Calculated properties

Task: estimate the HSE06 result for cesium chromium telluride (CsCrTe2) (R3m, #160) (at p = 1.5 GPa).
Answer: largest on-site spin moment 3.321 μ_B

Task: estimate the OFR2 result for intermetallic Co2NiAg3 (P3m1, #156).
Answer: density of electronic states g(E) within roughly 0.2 eV on either side of the Fermi level 0.873 states/eV per atom, spin polarization ratio near the Fermi energy -64.89 % and largest on-site spin moment 1.858 μ_B

Task: estimate the SCAN+rVV10 result for tin molybdenum telluride (SnMoTe4) (Cm, #8).
Answer: density of electronic states g(E) within roughly 0.2 eV on either side of the Fermi level 0.530 states/eV per atom

Task: estimate the PBEsol result for ordered CdS0.8Se0.2 (I4/m, #87) (+1% strain applied along the [001] axis).
Answer: cell volume per atom 20.2 Å³/atom

Task: estimate the PBEsol result for intermetallic Pt3PdCo4 (P4mm, #99) (FM state).
Answer: net magnetic moment μ 1.07 Bohr magnetons per atom

Task: estimate the HSE06+D3 result for C8H9BrN2O3 (P-1, #2).
Answer: computed E_g (direct) 4.414 eV

Q: What does MACE-MPA-0 (machine-learned potential) give for cobalt nickel indium antimonide (CoNiInSb) (Pmma, #51) (+3% (100) biaxial strain)?
A: The energy relative to the unstrained structure is 13.65 meV atom⁻¹ and the avg. in-plane stress (+ = tension) is 4.062 GPa.

Task: estimate the HSE06 result for Fr3RbCu4 (Pmmm).
Answer: cell volume per atom 43.6 Å³/atom

Q: What does PET-OMat-S+D3(BJ) (machine-learned potential) give for barium scandium gold telluride (BaScAuTe3) (Cmcm, #63) (-1.6% (001) biaxial strain)?
A: The cell volume per atom is 28.7 Å³/atom.

Task: estimate the HSE06 result for Sc6AsN5 (P31m, #157).
Answer: computed E_g (direct) 2.750 eV

Q: What does HSE06 give for intermetallic Li2RhGa (F-43m, #216) (-1.2% (001) biaxial strain)?
A: The density of electronic states g(E) within roughly 0.2 eV on either side of the Fermi level is 0.265 states/eV per atom, the mean Fermi velocity ⟨v_F⟩ is 9.584 10⁵ m/s, the energy relative to the unstrained structure is -0.046 meV atom⁻¹ and the avg. in-plane stress (+ = tension) is -0.378 GPa.

Task: estimate the PET-OMat-S (machine-learned potential) result for Mg3HgTeSe3 (Ima2, #46).
Answer: ΔE_f -0.89 eV/atom

Q: What does r²SCAN+D3(BJ) give for C5H6N2O5 (P-1, #2)?
A: The hole conductivity effective mass (directional harmonic mean) is 2.209 mₑ.

Q: What does MS0 give for iron oxide (Fe9O10) (P-1, #2) (remark: not the ground state)?
A: The largest on-site spin moment is 3.889 μ_B.

Q: What does HSE06 give for Mg2AsN3 (Cmc21) (+1.12% shear strain between [100] and [001])?
A: The computed E_g (direct) is 4.277 eV, the median optical transition energy is 9.713 eV, the energy relative to the unstrained structure is 0.413 meV atom⁻¹ and the stress in shear is 0.991 GPa.

Task: estimate the TPSS result for scandium indium nitride (Sc4In3N7) (I4/mmm, #139) (I4/mmm-ordered, unlike-pair fraction 38%) (remark: doubtful: it includes the strain energy of another functional's geometry).
Answer: energy relative to the I4mm ordering -2.570 meV atom⁻¹